| formula | symmetry | case | method | result |
|---|---|---|---|---|
| Mg<sub>3</sub>Zn<sub>3</sub>S<sub>5</sub>Se | P1 | [100] axis strained by +2.4%, remaining dimensions unchanged | PET-OMAD-S (machine-learned potential) | energy relative to the unstrained cell 3.492 meV/atom; uniaxial stress, positive in tension 2.176 GPa |
| WGe2 | I4/mmm | +1.2% biaxial strain in the (110) plane | MACE-MPA-0 (machine-learned potential) | energy relative to the unstrained cell 5.606 meV/atom; mean in-plane stress, positive in tension 4.642 GPa |